First-principles data

Formula & Space group & Method & Work function [eV] \\
\hline
RhMgGe$_{2}$(111) surface & Cmcm, #63 & DFT-r2SCAN & 4.23 \\